Calculated properties

| Crystal | Symmetry | Theory | Result |
|---|---|---|---|
| OsRuBa₂O₆ | R-3m | r2SCAN meta-GGA | barium 5d density of states at the Fermi energy per eV per barium atom 0.050; ruthenium 4d density of states at the Fermi energy per eV per ruthenium atom 0.94; osmium 5d density of states at the Fermi energy per eV per osmium atom 0.67; oxygen 2p density of states at the Fermi energy per eV per oxygen atom 0.13 |
| C₈H₃F₂NO | P2₁2₁2₁ | r2SCAN+rVV10 | calculated band gap Eg 2.55 eV |